Calculated properties

| Crystal | Case | Functional | Remark | Energy barrier from the initial state to the transition state [eV] |
|---|---|---|---|---|
| near-interface Si dangling-bond defect backed by one N and two C at nitrided SiO2 on 4H-SiC(11-20) | 0.6 Å into the 4H-SiC from interface 1, total charge 0, reaction: Si• + HF → Si-F + H | HSE | one path at one site in one model; not checked against measurements | 0.84 |